Calculated properties

compound  symmetry  system  functional  remark  result
Cs<sub>2</sub>Se  Fm-3m  -  hybrid DFT (HSE06)  -  calculated minimum vertical band gap 3.175 eV
Mo<sub>3</sub>Nb  Cmcm  -  DFT (PBEsol)  -  resistivity ρ at 300 K 4.5 μΩ·cm
Ti<sub>2</sub>MoZn<sub>3</sub>  P4/mmm  -  DFT (PBEsol)  doubtful  resistivity ρ at 300 K 28.0 μΩ·cm
Ba<sub>3</sub>Br<sub>2</sub>Cl<sub>4</sub>  Amm2  -  HSE06+BSE  -  refractive index at 589 nm including excitonic effects 1.992
Fe<sub>3</sub>Zn  P-6m2  -  DFT (r2SCAN)  -  calculated band gap E<sub>g</sub> 0.00 eV
BaSi<sub>6</sub>N<sub>8</sub>O  Imm2  pressurized to 3 GPa  HSE06+BSE  -  exciton binding energy (lowest direct state) 0.587 eV; energy of the first bright exciton 5.202 eV; refractive index at 589 nm including excitonic effects 2.103
LaGeN<sub>2</sub>F  Cmcm  -1.6% [100] uniaxial strain  DD-RSH-CAM  -  calculated minimum vertical band gap 3.365 eV
InGa<sub>2</sub>B<sub>2</sub>As<sub>5</sub>  R3m  -  DFT (PBEsol)  -  atomic volume 19.9 A^3/atom
LaSc<sub>5</sub>O<sub>9</sub>  Cm  -0.8% [010] uniaxial strain  DFT (PBEsol)  -  atomic volume 11.8 A^3/atom
Ra<sub>2</sub>ZnTeO<sub>6</sub>  Fm-3m  -  PET-MAD-S 1.6 (machine-learned potential)  -  Hill shear modulus 58.45 GPa; Young's modulus (Voigt–Reuss–Hill average) 148.8 GPa; second-order elastic constant C<sub>11</sub> 149.7 GPa; second-order elastic constant C<sub>12</sub> 89.27 GPa; second-order elastic constant C<sub>44</sub> 90.69 GPa; polycrystalline Poisson's ratio ν (Hill average) 0.273
CsLi<sub>2</sub>F<sub>3</sub>  I4/mmm  -  AM05  -  formation energy per atom -2.99 eV atom⁻¹
Au<sub>2</sub>PbSb<sub>2</sub>  C2/m  -  hybrid DFT (HSE06)  -  DOS within ~0.4 eV of E<sub>F</sub> 0.399 states/eV per atom